Calculated properties

[DFT-HSE06] CeB2O4Cl (space group P-1, no. 2), (011) facet, terminated by O over BO, from the bulk band edges: ionization potential (IP) = 7.0 eV
[DFT-HSE06] IGZO (space group P2/m, no. 10), antisite Zn on the Ga sublattice paired with Hf at the In position, chemically ordered alloy (remark: shallow levels aren't counted): maximum stable defect charge q = 1 e, lower limit of the stable charge-state range = 0 e
[r²SCAN with HSE06 band edges] Ba3AlF9 (space group Pnma, no. 62) (remark: only lower bounds): Fermi-level limit for hole doping measured upward from the top of the valence band = 0.38 eV
[DFT-HSE06] ordered Cd0.5Zn0.5Se (space group P3m1, no. 156), Se vacancy defect, Wyck. 1b, frac. coords. 1/3 2/3 0.85 (remark: further charges may be stable): E(2+/0) - E_VBM = 0.57 eV, E_CBM - E(2+/0) = 1.19 eV
[r²SCAN with HSE06 band edges] pyrochlore thulium titanate, Tm vacancy defect, at the defect's most favorable μ limit (remark: further charges may be stable): defect formation energy E^f for a mid-gap Fermi level = 0.68 eV
[r²SCAN+rVV10 with HSE06 band edges] Mg2Cd3TeS4 (space group I-4m2), Mg vacancy, in the growth that favours it most (remark: further charges may be stable): formation energy at the VBM for charge state -1 = 2.86 eV, formation energy at the VBM for charge state -2 = 3.40 eV
[DFT-r2SCAN] rocksalt hafnium nitride (space group Fm-3m, no. 225), dilute Zn impurity (remark: it replaces Hf; with a chemical potential of -1.16 eV for the replaced atom): solution energy E_sol (elemental solute reference) = 2.05 eV
[r²SCAN with HSE06 band edges] Ba3SrO4 (space group Cmmm), O vacancy, site 4i at 0 0.26 0 (remark: further charges may be stable): ZPL (h⁺ capture at q = +1) = 2.40 eV, relaxation energy for hole capture in charge state +1 = 0.65 eV, average phonon energy for hole capture in charge state +1 = 36 meV, HR factor S, lower limit (h⁺ capture, charge state +1) = 17.9, ΔEb (classical, nonradiative hole capture, q = +1) = 1.18 eV, emission peak energy for radiative hole capture in charge state +1 = 1.75 eV
[DFT-HSE06] Ba2Mg0.25Zn0.75TeO6 (space group Fm-3m), random alloy: theoretical energy gap = 2.9 eV
[r²SCAN+rVV10] Cs3Au2Br11 (space group P21/c, no. 14), (001) facet, terminated by Br over Br and AuBr: surface relaxation Δz of the outer Br atoms (relative to the slab center, outward positive) = -0.02 Å
[DFT-HSE06] BaSr2AlO4F (space group I4/mcm), S on F's site: E(0/-) - E_VBM = 0.82 eV, E_CBM - E(0/-) = 5.30 eV
[DFT-r2SCAN] Zn2Ti3O8 (space group C2/m, no. 12), (110) facet, terminated by O over O and Zn, from the bulk band edges: electron affinity = 4.2 eV
[DFT-r2SCAN] C15 HfNi2: theoretical energy gap including spin-orbit interaction = 0.00 eV
[DFT-r2SCAN] LaNiIn (space group P-62m, no. 189), (11-21) facet, terminated by half a layer of NiIn over 2 Ni: work function Φ = 3.5 eV
[DFT-r2SCAN] ordered BeSiAs1.5P0.5 (space group C2, no. 5), (110) facet, terminated by half a layer of As over Be, As and Si, from the bulk band edges: electron affinity = 3.6 eV
[r²SCAN+rVV10 with HSE06 band edges] SnSiSe3 (space group P21/c, no. 14), Si self-interstitial (remark: further charges may be stable): E(2+/0) - E_VBM = 0.87 eV, E_CBM - E(2+/0) = 1.34 eV
[r²SCAN+rVV10] InICl2 (space group P-1, no. 2): monolayer IP = 7.35 eV, χ (monolayer) = 4.08 eV, layer height h from lowest to highest nucleus = 3.47 Å, bulk interlayer spacing = 6.48 Å, shortest interlayer contact distance d_min = 3.86 Å
[DFT-HSE06] alpha-Al2O3 (space group R-3c), C on Al's site next to a vacancy of O (remark: C_Al–v_O(-1) can rearrange into a lower defect; C_Al–v_O(-2) can rearrange into a lower defect; C_Al–v_O can rearrange into a lower defect): E(-/2-) - E_VBM = 6.59 eV, E_CBM - E(-/2-) = 1.52 eV
[r²SCAN with HSE06 band edges] BaSr3F8 (space group Pm-3m), La on Ba's site (remark: further charges may be stable): number of unpaired electrons in the +1 charge state = 0.00, number of unpaired electrons in the 0 charge state = 1
[r²SCAN+rVV10] MnNb2Te6 (space group C2/m), (20-1) surface, ending in Te over 2 Te: E_cleav = 28.7 meV/Å², tensile surface stress τ averaged over in-plane directions = 0.7 N/m
[r²SCAN with HSE06 band edges] monoclinic Cu2GeS3 (space group Cc), F on S's site, site 4a at 0.38 0.08 0.13, in the growth that favours it most: formation energy at the VBM for charge state -1 = 2.24 eV
[DFT-HSE06] BaNd2CoO5 (space group Immm, no. 71), (013) facet, terminated by CoO over O, from the bulk band edges (remark: 4f levels left out): electron affinity = 1.7 eV
[r²SCAN with HSE06 band edges] ordered In0.5Al0.5N (space group Pmc21, no. 26), Mg at the Al position (remark: further charges may be stable): E(0/-) - E_VBM = 0.43 eV, E_CBM - E(0/-) = 2.08 eV
[DFT-r2SCAN] zircon-type hafnium silicate, Y at the Hf position paired with P at the Si position (remark: some electrons of P_Si–Y_Hf(-4) may be the host's own; P_Si–Y_Hf(-4) may not be converged): E(2-/4-) - E_VBM = 5.91 eV